Simulation summary

the aqueous equilibrium [Zr(OH)4(H2O)2] + NH3 ⇌ [Zr(NH3)(OH)4(H2O)] + H2O / DLPNO-CCSD(T)/CBS//B3LYP-D4 plus ωB97M-V/SMD solvation with no outer waters (remark: not checked against measurements, and ωB97M-V/SMD's mean absolute error on binding constants is 8.1 log units) / log10(Keq) at T = 25 °C: 2.5
reaction [Hf(OH)2(H2O)6]²⁺ + C2H2O4 ⇌ [Hf(C2O4)(H2O)6]²⁺ + 2 H2O in aqueous solution, ligand, in any protonation state: oxalate / PBE0-D3(BJ)/SMD//B3LYP-D4 with no outer waters (remark: not checked against measurements, and ωB97M-V/SMD's mean absolute error on binding constants is 8.1 log units) / log10(Keq) at T = 25 °C: 12.1